Calculated properties

With r2SCAN+rVV10, we obtain for Rb2Tl7Cl9 [Amm2] an average volume per atom of 35.9 Å^3/atom.
Calculations on MoSBr [P-1] with r2SCAN+rVV10 yield a calculated energy gap of 0.56 eV.
With r2SCAN+D4, we obtain for As4OS5 [Cm] a calculated energy gap of 2.10 eV.
With PBE0, we obtain for Tl3ScF6 [P21/c] an average volume per atom of 19.9 Å^3/atom.
With r2SCAN, we obtain for BaAgSi [Immm] an average volume per atom of 28.1 Å^3/atom.
With HSE06+D3, we obtain for LaBi2O4I [P4/mmm] a calculated energy gap of 2.09 eV.
With PBEsol+DMFT at 600 K, we obtain for Tl2MnI4 [Cmmm] a magnetic-ion contribution to the states at the poorer edge of that gap of 0.0 %.
With GW (G0W0@r2SCAN), we obtain for Li7O2N [P63/mmc] (start: r²SCAN) a calculated energy gap of 4.74 eV.